{"compound": "Nb2WS4Se2", "space_group": "Cm", "method": "HSE06+D3(BJ)", "remark": "doubtful: it includes the strain energy of another functional's geometry", "formation energy from the elements [eV per atom]": -1.04}